DFT results

1. SnSiGe2 in Pmn21, Sn-site Ga (Ga_Sn), substituted fraction x = 1/8: PBEsol density of electronic states g(E) within roughly 0.4 eV on either side of the Fermi level 0.097 states/eV per atom
2. HfNb5N6 in P-6m2, C substituting for N (site 2 of 3), 5.56% C: vdW-DF-C09 density of electronic states g(E) within roughly 0.4 eV on either side of the Fermi level 0.245 states/eV per atom
3. Fe in Fm-3m: rSCAN density of electronic states g(E) within roughly 0.4 eV on either side of the Fermi level 0.886 states/eV per atom, spin polarization near EF -53.46 %, largest single-site spin moment (m_max) 2.537 μ_B; vs lab value: Fe (γ, Fm-3m): ordered moment 0.7 μB (for Fe, neutron diffraction)
4. W2GeSi3 in Amm2, neutral Si vacancy defect (Vac_Si) (next to 5 Si and 5 W), 36-atom supercell: rVV10 density of electronic states g(E) within roughly 0.4 eV on either side of the Fermi level 0.297 states/eV per atom
5. TaNbP2 in Pmm2, Bi substituting for Ta, 1 in 8: PBE density of electronic states g(E) within roughly 0.4 eV on either side of the Fermi level 0.347 states/eV per atom
6. TaSiC2 in P3m1: PW91 density of electronic states g(E) within roughly 0.4 eV on either side of the Fermi level 0.292 states/eV per atom
7. Si2GeSn in P3m1, Sn-site Bi (Bi_Sn) (site 2 of 2), substituted fraction x = 1/8: optB88-vdW density of electronic states g(E) within roughly 0.4 eV on either side of the Fermi level 0.124 states/eV per atom
8. nickel cobalt sulfide in I41/amd, Co-site Sn (Sn_Co), substituted fraction x = 1/8: r2SCAN density of electronic states g(E) within roughly 0.4 eV on either side of the Fermi level 0.566 states/eV per atom